DFT results

GaZn₃Ag₄Sr₂ (P4̄m2)
functional: r2SCAN
theoretical band gap E_g: 0.00 eV

InAuBa₂O₄ (P4/mmm)
functional: r2SCAN
m_n* parallel to the (001) plane: 0.50 m_e
effective mass of electrons along the crystallographic c axis: 0.49 m_e

ordered Hf₀.₅Ti₁.₅Ru (P4/mmm)
functional: r2SCAN
total DOS at the Fermi energy calculated with SOC: 0.67 per eV per atom
cohesive energy with SOC: 5.89 eV atom⁻¹

VWCrRh9 (R3m)
functional: r2SCAN
V spin moment magnitude (with SOC): 0.31 μ_B
Cr spin moment magnitude (with SOC): 2.70 μ_B
net spin magnetic moment including spin–orbit interaction: 1.72 μB per formula unit

SnCu₅Ce (Pnma)
functional: r2SCAN
zz component of the Sn electric-field-gradient tensor in its principal axis system: -7.98 ×10²¹ V/m²
tin electric field gradient (EFG) asymmetry parameter: 0.08

Zn₂₃Gd₆ (Fm3̄m)
functional: r2SCAN
zz component of the Gd electric-field-gradient tensor in its principal axis system: 16.1 ×10²¹ V/m²
gadolinium electric field gradient (EFG) asymmetry parameter: 0.03
magnitude of e²qQ/h at the Gd site: 496 MHz
highest nuclear quadrupole resonance frequency of gadolinium: 248 MHz

ordered Hf₀.₂₅Ti₀.₇₅Pd₃ (P4/mmm)
functional: r2SCAN
wavelength of the reflectance dip: 460 nm
reflectance at the dip: 57 %

SnZrLa (P4/nmm)
functional: r2SCAN
La spin moment magnitude (with SOC): 0.19 μ_B
Zr spin moment magnitude (with SOC): 0.60 μ_B
net spin magnetic moment including spin–orbit interaction: 0.37 μB per formula unit